BaMgSnAs2 in Cmc21 by DFT (PBEsol) => formation energy -0.69 eV/atom
ScAgZn2 in F-43m, (110) surface, 11.3 Å film by MS-B86bl (remark: doubtful) => density of states within about 0.2 eV of the Fermi level 0.520 states/eV per atom